Calculated properties

| Crystal | Symmetry | System | Theory | Remark | Result |
|---|---|---|---|---|---|
| BiCa2MnO6 | C2/m, No. 12 | -1.6% uniaxial strain along [010] | r²SCAN | - | volume 12 Å³ per atom |
| CoFeHf8Zn2 | I4/mmm, No. 139 | - | HSE06 | doubtful | formation energy -0.2 eV per atom |
| CoNiP | P4/nmm | - | WC | doubtful: the average over energy may be far from the value at the Fermi level itself, and can even change the other way | density of states within about 0.2 eV of the Fermi level 0.225 states/eV per atom |
| ordered Hg0.5Mg0.5Te | P63mc, No. 186 | - | PET-OMAD-S (machine-learned potential) | - | formation energy -0.5 eV per atom |
| N4TiWZr2 | C2/m, No. 12 | - | r²SCAN | - | formation energy -1.5 eV per atom |
| Al2AsIn4P3Sb2 | R3, No. 146 | - | PET-OMat-S+D3(BJ) (machine-learned potential) | - | formation energy -0.1 eV per atom |
| HfPt4Sb4Ti2 | Ama2, No. 40 | - | AM05 | doubtful: it includes the strain energy of another functional's geometry | energy relative to the I-42m order -2.406 meV/atom |
| CoITe | P21/m, No. 11 | - | rev-vdW-DF2 | - | shear modulus (Hill average) 18.76 GPa; Young's modulus (Hill average) 47.13 GPa; Poisson's ratio (Hill average) 0.256 |